{"compound": "ordered GaSb₀.₂₅As₀.₇₅", "space_group": "P4̄3m", "system": "free carriers (electrons)", "method": "HSE06 + SOC", "Seebeck coefficient at 600 K (doping 1e+18 per cm³) [μV/K]": -247, "Seebeck coefficient at 600 K (doping 1e+19 per cm³) [μV/K]": -106, "Seebeck coefficient at 600 K (doping 1e+20 per cm³) [μV/K]": -92}
{"compound": "Li4Sr3Sb4", "space_group": "Immm", "system": "electrons", "method": "HSE06 + SOC", "Seebeck coefficient at 300 K (doping 1e+18 per cm³) [μV/K]": -20, "Seebeck coefficient at 300 K (doping 1e+19 per cm³) [μV/K]": -24, "Seebeck coefficient at 300 K (doping 1e+20 per cm³) [μV/K]": -46, "Seebeck coefficient at 300 K (doping 1e+21 per cm³) [μV/K]": -13}
{"compound": "Bi(TeO₃)F", "space_group": "Pca2₁", "method": "r2SCAN meta-GGA", "elastic constant (C11) [GPa]": 96.5, "elastic constant (C12) [GPa]": 39.0, "elastic constant (C13) [GPa]": 38.9, "elastic constant (C22) [GPa]": 126, "elastic constant (C23) [GPa]": 24.7, "elastic constant (C33) [GPa]": 113}
{"compound": "Sr₂CaAl₂P₄", "space_group": "C2/m", "system": "evaluated at temperature T = 300 K", "method": "r2SCAN meta-GGA", "median free path (heat carriers) [nm]": 20, "median speed (heat carriers) [km/s]": 2.8, "median lifetime (heat carriers) [ps]": 7.3}
{"compound": "KAgSe", "space_group": "P4/nmm", "system": "free carriers (electrons)", "method": "r²SCAN + SOC", "remark": "The undoped crystal's own electrons and holes change the coefficient by 10 μV/K or more up to 10¹⁸ per cm³ at 900 K, and the second set's often at heavier doping and lower temperature too. Those values hang on the gap, and on giving electrons and holes the same relaxation time. r2SCAN usually makes a gap too narrow. HSE06 gives these bands a gap of 1.34 eV", "Seebeck coefficient at 600 K (doping 1e+18 per cm³) [μV/K]": -377, "Seebeck coefficient at 600 K (doping 1e+19 per cm³) [μV/K]": -191, "Seebeck coefficient at 600 K (doping 1e+20 per cm³) [μV/K]": -64}
{"compound": "GdTi₂O₅", "space_group": "Pbam", "method": "r²SCAN+U", "remark": "without LO-TO splitting", "highest zone-center phonon frequency [cm⁻¹]": 836}
{"compound": "alpha-Gd₂NCl₃", "method": "r2SCAN meta-GGA", "vibrational free energy (50 K) [meV/atom]": 36, "vibrational free energy (100 K) [meV/atom]": 32, "vibrational free energy (200 K) [meV/atom]": 13, "vibrational free energy (298 K) [meV/atom]": -16, "vibrational free energy (600 K) [meV/atom]": -147, "vibrational free energy (1000 K) [meV/atom]": -380}
{"compound": "YCuZnP₂", "space_group": "P3m1", "system": "evaluated at temperature T = 600 K", "method": "r2SCAN meta-GGA", "median free path (heat carriers) [nm]": 17, "median speed (heat carriers) [km/s]": 2.8, "median lifetime (heat carriers) [ps]": 5.7}
{"compound": "Heusler Pd₂MnAl", "space_group": "Fm3̄m", "system": "Al 2p photoelectron line, reference: aluminium, in space group 225", "method": "r2SCAN meta-GGA", "binding energy from the Fermi level [eV]": 72.82, "binding energy shift [eV]": 0.12, "initial state part of the shift [eV]": -0.20, "screening part of the shift [eV]": 0.31}
{"compound": "nowackiite (Cu₆Zn₃As₄S₁₂)", "method": "r2SCAN meta-GGA", "rms displacement along one axis (S, 0 K) [pm]": 5.1, "rms displacement along one axis (S, 300 K) [pm]": 9.7, "rms displacement along one axis (Cu, 0 K) [pm]": 5.2, "rms displacement along one axis (Cu, 300 K) [pm]": 12.2, "rms displacement along one axis (Zn, 0 K) [pm]": 4.8, "rms displacement along one axis (Zn, 300 K) [pm]": 10.9}
{"compound": "Ca₂ZnP₂", "space_group": "Cmc2₁", "method": "r2SCAN meta-GGA", "highest phonon frequency [cm-1]": 353, "highest longitudinal phonon frequency at gamma [cm-1]": 353, "mean phonon frequency [cm-1]": 197, "Debye temperature of the mean phonon frequency [K]": 378, "widest phonon gap [cm-1]": 0, "zero point energy [meV/atom]": 36.7}
{"compound": "NiCo4VS8", "space_group": "R3m", "method": "r²SCAN+U and HSE06", "remark": "signs depend on the cell's orientation", "piezoelectric stress coefficient (e31) [C/m²]": -0.02, "piezoelectric stress coefficient (e32) [C/m²]": 0.22, "piezoelectric stress coefficient (e33) [C/m²]": -0.28, "piezoelectric stress coefficient (e35) [C/m²]": 0.16}